{"formula": "PdCs2H4", "sg": "#139", "xc": "SevenNet-l3i5 (machine-learned potential)", "bulk modulus [GPa]": 10}
{"formula": "CrKO2", "sg": "#12", "xc": "LAK", "maximum local spin moment [Bohr magnetons]": 2.846}
{"formula": "Cd3LiRbO4", "sg": "#8", "case": "neutral V_O center (site 1 of 4), 27-atom simulation cell", "xc": "r²SCAN+rVV10", "calculated largest spacing between adjacent energy levels near the Fermi level [eV]": 1.522, "calculated HOMO-LUMO energy gap ΔEHL [eV]": 1.522}
{"formula": "SnZr4C2Se", "sg": "#187", "case": "(11-20) slab, 8.5 Å thick layer", "xc": "DFT-HSE06", "work function Φ [eV]": 3.4}
{"formula": "ZnNi2RhSc4", "sg": "#166", "xc": "BEEF-vdW", "DOS within ~0.4 eV of EF [states/eV per atom]": 0.726}
{"formula": "Mg2NaCsSb2", "sg": "#99", "case": "Bi_Sb center (site 2 of 2), substitution level 1/8", "xc": "PET-OMat-S (machine-learned potential)", "energy of substitution [eV]": 0.4}
{"formula": "Al2CuNi3Ti2", "sg": "#156", "case": "Ag_Ni center (next to 3 Al, 1 Cu, 3 Ni and 4 Ti), substitution level 1/12", "xc": "DFT-r2SCAN", "energy of substitution [eV]": 1.6}
{"formula": "Al2Ga4N5P", "sg": "#8", "case": "S_P center, substitution level 1/6", "xc": "DFT-PBEsol", "energy of substitution [eV]": -0.6}
{"formula": "Sn4MnTe5", "sg": "#79", "case": "(110) slab, 6.9 Å thick layer", "xc": "HSE12s", "remark": "not the ground state", "net spin moment [Bohr magnetons per atom]": 0.5}
{"formula": "La8AsSe4S3", "sg": "#166", "case": "neutral V_La center (next to 1 As, 2 S and 3 Se), pure-element reservoirs, 32-atom supercell", "xc": "DFT-r2SCAN", "defect formation enthalpy ΔHf [eV]": 2.7}
{"formula": "MgZn3O4", "sg": "C2/m", "case": "(100) surface, 11.0 Å film", "xc": "HSEsol", "electron affinity χ [eV]": 3.7}
{"formula": "Hg4SSe3", "sg": "#25", "case": "As_Se center (site 1 of 2), substitution level 1/12", "xc": "WC", "remark": "doubtful: it includes the strain energy of another functional's geometry", "energy of substitution [eV]": 1.1}
{"formula": "CuPd2Sr2Ge3", "sg": "#6", "xc": "DFT-HSE06", "DOS within ~0.4 eV of EF [states/eV per atom]": 0.392}
{"formula": "KInO2", "sg": "R-3m", "case": "Zn substituting for In, 1 in 7", "xc": "DFT-HSE06", "calculated largest spacing between adjacent energy levels near the Fermi level [eV]": 3.186, "calculated HOMO-LUMO energy gap ΔEHL [eV]": 0.000, "total spin magnetic moment of the cell [Bohr magnetons]": 1, "maximum local spin moment [Bohr magnetons]": 0.156}
{"formula": "HfSeH2", "sg": "#166", "case": "isolated sheet, 2 ML", "xc": "r²SCAN+D3(BJ)", "calculated Eg [eV]": 1.1}
{"formula": "Al2RuSc3", "sg": "#123", "case": "neutral Sc_Ru center, pure-element reservoirs, 24-atom supercell", "xc": "DFT-HSE06", "remark": "doubtful: it includes the strain energy of another functional's geometry", "defect formation enthalpy ΔHf [eV]": 2.8}